clean tungsten (110) surface, HfCl4 adsorbed on a full inhibitor layer of benzaldehyde (bound by benzaldehyde → C7H5O* + ½ H2; 2.0 per nm²), less one molecule per cell,, simulation cell cross-section 1.48 nm² / optB88-vdW//r²SCAN+rVV10 (remark: not checked against measurements) / molecular adsorption energy (negative if bound): -2.64 eV
non-crystalline SiO2 with 4.1 surface OH groups per square nanometer, tetrakis(ethylmethylamido)hafnium adsorbed on a full inhibitor layer of bis(dimethylamino)dimethylsilane (bound by SiMe2(NMe2)2 + H* → SiC4H12N* + C2H7N; 2.1 per nm²), less one molecule per cell,, simulation cell cross-section 1.45 nm² / optB88-vdW//r²SCAN+rVV10 (remark: not checked against measurements; one patch of a glass that a learned potential made; the reference layer relaxed to a lower form; the slab has a lower form) / molecular adsorption energy (negative if bound): -1.29 eV